First-principles data

LAK run on 3C-GeC (remark: doubtful: it includes the strain energy of another functional's geometry) finished: mixing energy relative to Ge and C in the Fd-3m structure = 375.7 meV per atom